Calculated properties

r2SCAN with spin–orbit coupling run on Te2O3F2 in P-1, valence-band holes finished: Seebeck coefficient at 600 K (doping 1e+18 per cm³) = 761 μV/K, Seebeck coefficient at 600 K (doping 1e+19 per cm³) = 563 μV/K, Seebeck coefficient at 600 K (doping 1e+20 per cm³) = 365 μV/K, Seebeck coefficient at 600 K (doping 1e+21 per cm³) = 170 μV/K
r2SCAN with spin–orbit coupling run on SnZnCa in P6_3mc (remark: The undoped crystal's own electrons and holes change the coefficient by 10 μV/K or more up to 10²⁰ per cm³ at 300 K, up to 10²⁰ at 600 K and up to 10²⁰ at 900 K, and the second set's often at heavier doping and lower temperature too. Those values, of which some even have their sign reversed, hang on the overlap, and on giving electrons and holes the same relaxation time. r2SCAN can close a real gap) finished: undoped Seebeck coefficient (a, 300 K) = -23 μV/K, undoped Seebeck coefficient (a, 600 K) = -42 μV/K, undoped Seebeck coefficient (a, 900 K) = -53 μV/K, undoped Seebeck coefficient (c, 300 K) = 8 μV/K, undoped Seebeck coefficient (c, 600 K) = 17 μV/K, undoped Seebeck coefficient (c, 900 K) = 26 μV/K
HSE06 with spin–orbit coupling run on Nb3YS6 in P6_3/mcm, valence-band holes finished: Seebeck coefficient at 600 K (doping 1e+18 per cm³) = 519 μV/K, Seebeck coefficient at 600 K (doping 1e+19 per cm³) = 325 μV/K, Seebeck coefficient at 600 K (doping 1e+20 per cm³) = 159 μV/K, Seebeck coefficient at 600 K (doping 1e+21 per cm³) = 72 μV/K
r²SCAN run on CaSr2BN3 in P4/mmm finished: mean on site force constant (Sr) = 132 N/m, mean on site force constant (Ca) = 78 N/m, mean on site force constant (B) = 554 N/m, mean on site force constant (N) = 251 N/m
PBEsol with spin–orbit coupling run on Al4Ta2Zr in I4/mmm finished: electron phonon coupling lambda = 0.14, three lowest branches share of lambda = 28 %, superconducting temperature = 0.00 K, superconducting temperature anisotropic = 0.00 K, Sommerfeld coefficient with phonon enhancement = 3.8 mJ/(K² mol of formula units), states of both spins at Fermi level = 0.20 per eV per atom
HSE06 with spin–orbit coupling run on In2CaO4 in Cmcm, valence-band holes finished: highest power factor over relaxation time (300 K) = 24 ×10¹⁰ W/(m K² s), highest power factor over relaxation time (600 K) = 43 ×10¹⁰ W/(m K² s), highest power factor over relaxation time (900 K) = 49 ×10¹⁰ W/(m K² s)
r2SCAN with spin–orbit coupling run on Cr2MoSi6 in C222 (remark: The undoped crystal's own electrons and holes change the coefficient by 10 μV/K or more up to 10¹⁹ per cm³ at 600 K and up to 10²⁰ at 900 K, and the second set's often at heavier doping and lower temperature too. Those values hang on the gap, and on giving electrons and holes the same relaxation time. HSE06 gives these bands a gap of 1.10 eV) finished: undoped Seebeck coefficient (a, 300 K) = -182 μV/K, undoped Seebeck coefficient (a, 600 K) = -121 μV/K, undoped Seebeck coefficient (a, 900 K) = -92 μV/K, undoped Seebeck coefficient (b, 300 K) = -185 μV/K, undoped Seebeck coefficient (b, 600 K) = -80 μV/K, undoped Seebeck coefficient (b, 900 K) = -27 μV/K
r²SCAN run on MnCo6Al5 in Cmmm finished: rms displacement at 298 K (Al, a) = 0.064 Å, rms displacement at 298 K (Al, b) = 0.064 Å, rms displacement at 298 K (Al, c) = 0.062 Å
HSE06 with spin–orbit coupling run on BaSrMgAs2 in Cmc21, electrons finished: highest power factor over relaxation time (300 K) = 3.9 ×10¹⁰ W/(m K² s), highest power factor over relaxation time (600 K) = 14 ×10¹⁰ W/(m K² s), highest power factor over relaxation time (900 K) = 27 ×10¹⁰ W/(m K² s)
r2SCAN+U run on CrSc3O6 in R-3, 300 K finished: frequency below which heat is carried (50%) = 94 cm-1, frequency below which heat is carried (90%) = 233 cm-1
HSE06 with spin–orbit coupling run on AlSO5H in C2/c, electrons as charge carriers finished: Seebeck coefficient at 900 K (doping 1e+18 per cm³) = -543 μV/K, Seebeck coefficient at 900 K (doping 1e+19 per cm³) = -346 μV/K, Seebeck coefficient at 900 K (doping 1e+20 per cm³) = -162 μV/K
r2SCAN+rVV10 run on Cd2SnGeAs4 in I-4, at 300 K finished: frequency below which heat is carried in 100 nm grains (50%) = 43 cm-1, frequency below which heat is carried in 100 nm grains (90%) = 109 cm-1
r²SCAN run on DyCuS2 in Pnma finished: highest phonon frequency = 369 cm-1, highest longitudinal phonon frequency at gamma = 369 cm-1, mean phonon frequency = 175 cm-1, Debye temperature of the mean phonon frequency = 336 K, widest phonon gap = 43 cm-1, zero point energy = 32.6 meV/atom
r²SCAN run on CuKSe in P6_3/mmc finished: electronic permittivity = 6.57, ionic permittivity = 2.98, refractive index = 2.56, birefringence = 0.896, reflectance below the gap = 0.192, electronic polarisability = 11.2 Å³ per formula unit
r2SCAN with spin–orbit coupling run on SnGeTe2 in Pm, valence-band holes (remark: The undoped crystal's own electrons and holes change the coefficient by 10 μV/K or more up to 10¹⁸ per cm³ at 300 K, up to 10¹⁹ at 600 K and up to 10¹⁹ at 900 K, and the second set's often at heavier doping and lower temperature too. Those values hang on the gap, and on giving electrons and holes the same relaxation time. r2SCAN usually makes a gap too narrow. HSE06 gives these bands a gap of 0.16 eV) finished: Seebeck coefficient at 300 K (doping 1e+19 per cm³) = 114 μV/K, Seebeck coefficient at 300 K (doping 1e+20 per cm³) = 103 μV/K, Seebeck coefficient at 300 K (doping 1e+21 per cm³) = 32 μV/K
r²SCAN run on GaAgRb2F6 in Fm-3m finished: mean phonon frequency (Rb) = 76 cm-1, mean phonon frequency (Ag) = 98 cm-1, mean phonon frequency (Ga) = 260 cm-1, mean phonon frequency (F) = 253 cm-1